Computed values

Formula & Case & Method & Si-O-Si angle [deg] \\
\hline
4H-SiC & defect pair of O in an interstitial position and a F-for-C substitution, 4H polytype, charge 0, Cs symmetry, atom: the defect's O, with 2 Si as neighbours & DFT-r2SCAN & 147 \\